4H-SiC, P_Si-F_i, 4H polytype, charge +1, spin 1/2, on the quasi-cubic site of Si, about C1 symmetry | PBEsol on HSE06 geometries (remark: this charge is never the stable one) | spin population summed over all C atoms: 0.80 electrons | spin population summed over all F atoms: 0.09 electrons | spin population summed over all P atoms: 0.01 electrons | spin population summed over all Si atoms: 0.10 electrons
diamond (C), point defect Ru_C, charge -1, spin 1/2, about C3v symmetry | HSE06 | spin population summed over all C atoms: 0.68 electrons | spin population summed over all Ru atoms: 0.32 electrons
baddeleyite-type HfO2, C_O-W_Hf, charge -2, spin 1, on the O site with 4 Hf at a mean 2.20 Å, about C1 symmetry | HSE06 | spin population summed over all C atoms: 0.08 electrons | spin population summed over all Hf atoms: 0.16 electrons | spin population summed over all O atoms: 0.36 electrons | spin population summed over all W atoms: 1.40 electrons